First-principles data

crystal, space group, functional, mean Bader charge (Ni) [e], mean Bader charge (Mo) [e], mean Bader charge (Se) [e]
NiMo6Se8, P1, DFT-r2SCAN, 0.27, 0.84, -0.66